Computed values

formula  symmetry  system  theory  result
Ge2Si2C  Imm2, orthorhombic  ε_biax = -3.6% in the (100) plane, all other strains zero  PET-OMat-S (machine-learned potential)  strain energy 35.77 meV per atom; average in-plane normal stress (+ tensile, − compressive) -9.844 GPa
Cd2HfTiO6  R3, rhombohedral  uniaxial [0001] strain of +3%  PET-OMat-S (machine-learned potential)  strain energy 5.064 meV per atom; σ (uniaxial, tension positive) 4.204 GPa
LaCdIn2Al4  P4/mmm  +3% uniaxial strain along [110], other dimensions held  SevenNet-0 (machine-learned potential)  strain energy 2.590 meV per atom; σ (uniaxial, tension positive) 1.125 GPa
CoPd  Pmma, orthorhombic  +3% (001) biaxial strain  SevenNet-l3i5 (machine-learned potential)  strain energy 17.22 meV per atom; average in-plane normal stress (+ tensile, − compressive) 6.606 GPa
PdInF6  P-1, triclinic  uniaxial [100] strain of -1.2%  r2SCAN meta-GGA  strain energy 0.427 meV per atom; σ (uniaxial, tension positive) -0.327 GPa
famatinite-type In3GaAs4  -  ε = +3% along [001], all other strain components zero  DFT (PBEsol)  strain energy 6.092 meV per atom; σ (uniaxial, tension positive) 2.454 GPa
wolframite-type MgWO4  -  ε = -1.5% along [010], all other strain components zero  SCAN  strain energy 2.248 meV per atom; σ (uniaxial, tension positive) -3.983 GPa
Sn3Ge12Si  R3m, rhombohedral  ε_biax = +1.6% in the (0001) plane, all other strains zero  HSE06 hybrid DFT  strain energy 6.517 meV per atom; average in-plane normal stress (+ tensile, − compressive) 2.452 GPa
La6Al2NO  Fm-3m, cubic  -3% (110) biaxial strain  DFT (PBEsol)  strain energy 20.70 meV per atom; average in-plane normal stress (+ tensile, − compressive) -4.479 GPa
Ca3W2N6  I4/mmm, tetragonal  +2% (001) biaxial strain  PET-OMat-S (machine-learned potential)  strain energy 9.286 meV per atom; average in-plane normal stress (+ tensile, − compressive) 6.179 GPa
Pd2AuAgSn4  P-3m1, trigonal  ε = +1.5% along [0001], all other strain components zero  PET-OMat-S (machine-learned potential)  strain energy 1.702 meV per atom; σ (uniaxial, tension positive) 1.569 GPa
Pb2CdSSe2  I4mm, tetragonal  +0.8% (001) biaxial strain  r2SCAN meta-GGA  strain energy 1.065 meV per atom; average in-plane normal stress (+ tensile, − compressive) 0.911 GPa
MoAu5  P2/m  +0.8% biaxial strain in the (001) plane  SevenNet-l3i5 (machine-learned potential)  strain energy 0.278 meV per atom; average in-plane normal stress (+ tensile, − compressive) 0.272 GPa
BaSrCo4O8  P-3  +3% uniaxial strain along [0001]  MACE-MPA-0 (machine-learned potential)  strain energy 4.226 meV per atom; σ (uniaxial, tension positive) 3.067 GPa
Rh3Pb2S2  R-3m  +0.8% biaxial strain in the (0001) plane  PET-OMAD-S (machine-learned potential)  strain energy 1.399 meV per atom; average in-plane normal stress (+ tensile, − compressive) 1.485 GPa
LaSO  Cmce  -1.2% biaxial strain in the (010) plane  PBEsol+D3(BJ)  strain energy 2.944 meV per atom; average in-plane normal stress (+ tensile, − compressive) -2.181 GPa